* ordered Mg0.75Zn0.25O (Pmmm), pressurized to 16 GPa: rigid-ion Morse (force field) volume per atom 8.7 A^3/atom
* AsGa2N2Sb (P3m1): PET-MAD-S 1.6 (machine-learned potential) (remark: without LO-TO splitting) highest phonon wavenumber at q = 0 (without LO–TO splitting) 547 cm⁻¹